Computed values

[LDA] Sc₅YC₂ in C2/m, #12 (remark: doubtful: it includes the strain energy of another functional's geometry): formation energy from the elements = -0.27 eV/atom
[HSE06] Zn₄AgBa₅ in P4/mmm, #123 (remark: doubtful: it includes the strain energy of another functional's geometry): formation energy from the elements = -0.15 eV/atom
[r2SCAN] CuGdOSe in P4/nmm, #129 (remark: doubtful: it includes the strain energy of another functional's geometry): formation energy from the elements = -2.16 eV/atom
[PET-OMAD-S (machine-learned potential)] PdAu2Cu2Zn2 in C2/m: formation energy from the elements = -0.21 eV/atom